Simulation summary

hexagonal Co3LuB2 in P6/mmm, no. 191 by r²SCAN -> magnitude of the Co quadrupole coupling constant 48.9 MHz, highest Co NQR frequency 10.2 MHz, boron electric field gradient (Vzz) -0.31 ×10²¹ V/m², EFG asymmetry (B) 0.03, magnitude of the B quadrupole coupling constant 0.308 MHz, highest B NQR frequency 0.154 MHz
trigonal PI3 in P-31m, no. 162 by r2SCAN+rVV10 shifted to the HSE06 gap -> static refractive index n(0) 3.12, ε_inf 9.71, 589 nm refractive index 3.94, Δn(λ → ∞) 0.256, birefringence value (Δn) at λ = 589 nm 0.617, E_onset (direct absorption, α = 1/μm) 2.33 eV
C9H13Cl2NO2 in P21 by r2SCAN+rVV10 -> E_form -0.27 eV atom⁻¹
trigonal Sn2Pt2CaBa in P-3m1, no. 164 by r²SCAN -> ε2^inter(0.5 eV) 18, ε2^inter(0.75 eV) 16, ε2^inter(1 eV) 15, ε2^inter(1.25 eV) 18, ε2^inter(1.5 eV) 11, ε2^inter(2 eV) 8.0